Task: estimate the r²SCAN result for C2Mn5Mo (Cmmm, orthorhombic).
Answer: largest local moment 2.93 μB, spontaneous magnetization 1.12 T and spin polarization ratio at the Fermi energy (absolute value) 21 %

Task: estimate the r2SCAN+U result for F6Sr2Ti (Cmcm, orthorhombic) (remark: the magnetic order is undecided).
Answer: largest local moment 1.53 μB, spontaneous magnetization 0.18 T and min(E_non-FM) − E_FM -0.2 meV per magnetic atom